DFT results

Cu2RhZn5 (No. 12), neutral Zn vacancy defect (next to 4 Cu, 2 Rh and 6 Zn), supercell size: 32 atoms by hybrid DFT (HSE06) -> near-Fermi-level density of states (DOS, window half-width ≈ 0.4 eV) 0.227 states/eV per atom
AsCu3S4 (No. 121), As-site Zn, 1 out of 5 by DFT-PBEsol -> near-Fermi-level density of states (DOS, window half-width ≈ 0.4 eV) 0.396 states/eV per atom
Al4Co3Ni3Ta2 (No. 139) by hybrid DFT (HSE06) -> near-Fermi-level density of states (DOS, window half-width ≈ 0.4 eV) 0.462 states/eV per atom, ΔH_mix relative to TaCo3Al2 (P4/mmm) and TaNi3Al2 (P4/mmm) 25.39 meV/atom
Al9CuNiPt4 (No. 8), neutral Al vacancy defect (site 1 of 9), supercell size: 45 atoms by r2SCAN+rVV10+SOC -> near-Fermi-level density of states (DOS, window half-width ≈ 0.4 eV) 0.431 states/eV per atom
Ga4PtRh (No. 123) by DFT-PBEsol -> near-Fermi-level density of states (DOS, window half-width ≈ 0.4 eV) 0.445 states/eV per atom
Al12NiRu (No. 38), neutral Al vacancy defect (next to 9 Al and 2 Ni), supercell size: 28 atoms by HISS -> near-Fermi-level density of states (DOS, window half-width ≈ 0.4 eV) 0.256 states/eV per atom
AgGa6Sn (No. 123), neutral Ga vacancy defect (next to 2 Ag, 8 Ga and 2 Sn), supercell size: 32 atoms by DFT (r2SCAN) -> near-Fermi-level density of states (DOS, window half-width ≈ 0.4 eV) 0.398 states/eV per atom
Al8Ir2V (No. 71) by DFT-PBEsol -> near-Fermi-level density of states (DOS, window half-width ≈ 0.4 eV) 0.234 states/eV per atom
Ca2CuO3 (No. 71), Ca-site Y, x_Y = 25% by DFT (r2SCAN) -> near-Fermi-level density of states (DOS, window half-width ≈ 0.4 eV) 0.230 states/eV per atom
LaPdGa2Al4 (P4/mmm) by HSEsol -> near-Fermi-level density of states (DOS, window half-width ≈ 0.4 eV) 0.180 states/eV per atom
ZrRu6P4 (P-6m2), neutral P vacancy (6-fold site), 33-atom cell by hybrid DFT (HSE06) -> near-Fermi-level density of states (DOS, window half-width ≈ 0.4 eV) 0.305 states/eV per atom
ScSe (No. 187) by r2SCAN+SOC -> near-Fermi-level density of states (DOS, window half-width ≈ 0.4 eV) 1.009 states/eV per atom
ZrIr2Zn (Fm-3m), Ru substituting for Ir, 1 in 16 by DFT-PBEsol -> near-Fermi-level density of states (DOS, window half-width ≈ 0.4 eV) 0.193 states/eV per atom
Mg6FeO8 (Fm-3m), F substituting for O (5-fold site), 1 in 16 by optB88-vdW -> near-Fermi-level density of states (DOS, window half-width ≈ 0.4 eV) 0.234 states/eV per atom, degree of spin polarisation around E_F -96.30 %, net spin magnetization integrated over the cell 5 μB, highest spin moment of any atom 2.730 μB
Co2Cu6Ni5Pt3 (No. 1) by hybrid DFT (HSE06) -> near-Fermi-level density of states (DOS, window half-width ≈ 0.4 eV) 0.260 states/eV per atom, degree of spin polarisation around E_F -14.77 %, highest spin moment of any atom 2.286 μB
YRh6Si4 (P-6m2) by HISS -> near-Fermi-level density of states (DOS, window half-width ≈ 0.4 eV) 0.264 states/eV per atom